Computed values

Formula; Space group; System; Method; Remark; Result
rhombohedral CdAl4Sb4S; R3m; -; PET-OMat-S (machine-learned potential); -; "C44 22.43 GPa; ν (Hill average) 0.276; polycrystalline P-wave velocity 4.436 km s⁻¹; polycrystalline transverse sound velocity 2.469 km s⁻¹; elastic-constant Debye temperature TD 265.1 K"
trigonal W3S5Se; P3m1; -; GFN1-xTB (tight binding); doubtful: it relaxed to a cell whose proportions differ from the given one's by over 8%; computed energy band gap 1.32 eV
tetragonal RuCoGa2; P4/mmm; -; DFT (LDA); -; heat of formation -0.35 eV/atom
tetragonal SrMgZnGa2; I-4m2; +1.5% biaxial strain in the (110) plane, other dimensions held; DFT-r2SCAN; -; lowest zone-center optical phonon frequency (negative if imaginary) 91.78 cm⁻¹
trigonal In5AlP4As2; P3m1; +0.8% biaxial strain in the (0001) plane; DFT-HSE06; without LO-TO splitting; highest phonon wavenumber at q = 0 (without LO–TO splitting) 428 cm⁻¹
monoclinic GaSb3Se3Te3; Pm; -; r2SCAN+rVV10; -; heat of formation -0.21 eV/atom
trigonal LaH2I; P-3m1; -; DFT (LDA); -; bulk modulus B 35 GPa
rhombohedral Sc2ZnSnO6; R3; +2% uniaxial strain along [0001]; DFT-PBEsol; -; static dielectric constant ε0 18.9